First-principles data

According to r²SCAN+U, FeBi₂CaO₆ (R3) has a largest spin moment within a sphere of 3.95 μB.
According to r²SCAN, RhAg₂F₈ (C2/m) has a largest spin moment within a sphere of 0.68 μB.
According to r²SCAN+U, BiNiRhO6 (P42nm) has a largest spin moment within a sphere of 1.65 μB and a best other order less best altermagnet of -22 meV per magnetic atom.
At the r²SCAN+rVV10 level, CrBaSe₂ (P4/nmm) shows a largest spin moment within a sphere of 3.42 μB.
According to r²SCAN, Ga₄NiMnSc₂ (Amm2) has a largest spin moment within a sphere of 3.38 μB.
At the r²SCAN+rVV10 level, C₄H₆MnN₆O₃ (P2₁/c) shows a largest spin moment within a sphere of 4.19 μB and a best other order less best altermagnet of -1.2 meV per magnetic atom.
At the r²SCAN level, ScMnTl₂O₆ (P1) shows a largest spin moment within a sphere of 3.22 μB.
At the r²SCAN+U level, CuMo2O7 (P2/c) shows a largest spin moment within a sphere of 0.76 μB and a best other order less best altermagnet of -0.3 meV per magnetic atom.
At the r²SCAN+U+rVV10 level, CrTlI₄ (C2/c) shows a largest spin moment within a sphere of 3.18 μB.
According to r²SCAN, InCoMg (Pmmm) has a largest spin moment within a sphere of 1.41 μB.
At the r²SCAN level, MoFe₂Si (P4/mmm) shows a largest spin moment within a sphere of 2.26 μB.
At the r²SCAN level, Fe₂YGeC (Cmcm) shows a largest spin moment within a sphere of 1.99 μB and a best other order less best altermagnet of -182 meV per magnetic atom.
According to r²SCAN+rVV10, Ir₂NiSe₅ (Cmcm) has a largest spin moment within a sphere of 0.62 μB.
According to r²SCAN, Au₃Co₂Zr₃ (P-62m) has a largest spin moment within a sphere of 0.89 μB, a mean spin splitting in the top 1 eV of filled states of 0.013 eV, a mean spin splitting in the bottom 1 eV of empty states of 0.009 eV, a largest spin polarisation of a current of 0.0 % and a best other order less best altermagnet of 4.6 meV per magnetic atom.
According to r²SCAN, Ir₉Rh₂Fe (P4/mmm) has a largest spin moment within a sphere of 3.19 μB.
At the r²SCAN+U level, W₂CrKO₈ (P-3m1) shows a largest spin moment within a sphere of 2.38 μB.